First-principles data

* Cu2CaO3 in Pmmn, #59, Ca-site Ni, 1 in 8: GGA-PBEsol (remark: doubtful) ΔE_sub 5.32 eV
* hexagonal Ga2S3 in P61, Bi substituting for S (site 3 of 3), 1 in 18: r²SCAN ΔE_sub 2.33 eV
* CuYO3 in Pnma, #62, Y-site Ba, 1 in 8: r²SCAN ΔE_sub 5.25 eV
* OsAgKCl6 in P312, #149, Cl-site Se, 1 in 18: r2SCAN+rVV10 (remark: doubtful: it includes the strain energy of another functional's geometry) ΔE_sub 1.34 eV